[PBE0-D3(BJ)//ωB97X-D3(BJ)] gas-phase dissociative electron attachment e⁻ + MoCpH(CO)3 → MoCp(CO)3 + H⁻ (remark: not checked against measurements): reaction threshold energy from thermochemistry at 0 K = 2.19 eV